YbGa2Al2 in I4/mmm by HISS => density of states N(E) averaged over approximately E_F ± 0.4 eV 0.251 states/eV per atom
SrRh6Sb3As in P-6m2, #187, nickel substituting for rhodium (11-fold site), site fraction 1/18 by WC => density of states N(E) averaged over approximately E_F ± 0.4 eV 0.485 states/eV per atom
Ni2Ge in P6_3/mmc, #194 by optB88-vdW => density of states N(E) averaged over approximately E_F ± 0.4 eV 0.569 states/eV per atom
CaF2-type PtAl2, germanium substituting for platinum, site fraction 1/16 by GGA-PBEsol => density of states N(E) averaged over approximately E_F ± 0.4 eV 0.366 states/eV per atom
VWBC in Pm, #6 by vdW-DF-cx => density of states N(E) averaged over approximately E_F ± 0.4 eV 0.508 states/eV per atom
VIr2Al8 in Immm, #71, germanium substituting for aluminum (next to 7 Al, 3 Ir and 1 V), site fraction 1/32 by r2SCAN-L => density of states N(E) averaged over approximately E_F ± 0.4 eV 0.203 states/eV per atom
Sc4Ni4Ga3Si in P2/m, #10 by MS-B86bl => density of states N(E) averaged over approximately E_F ± 0.4 eV 0.672 states/eV per atom
Ca3Mg3In2 in P-62m, #189, neutral indium vacancy, periodic cell with 24 atoms by rev-vdW-DF2 => density of states N(E) averaged over approximately E_F ± 0.4 eV 0.740 states/eV per atom
HfMo11Ge4 in Immm, #71, short dopant–dopant distance by r2SCAN+SOC => density of states N(E) averaged over approximately E_F ± 0.4 eV 0.467 states/eV per atom
FeIr2 in P-3m1, #164 by HSE => density of states N(E) averaged over approximately E_F ± 0.4 eV 0.706 states/eV per atom, near-E_F spin polarization -4.20 %, largest single-site spin moment (m_max) 3.429 μ_B
Y2Mn2ReNiSi4 in I-4, #82 by HSE => density of states N(E) averaged over approximately E_F ± 0.4 eV 0.304 states/eV per atom, near-E_F spin polarization -6.70 %, largest single-site spin moment (m_max) 4.077 μ_B, enthalpy of mixing ΔH_mix from the P-4m2 end members Y2Mn3NiSi4 and Y2Re3NiSi4 -22.59 meV/atom
Sb8Se3 in C2/m, #12, tellurium substituting for selenium (3-fold site), site fraction 1/9 by r2SCAN+rVV10 => density of states N(E) averaged over approximately E_F ± 0.4 eV 0.148 states/eV per atom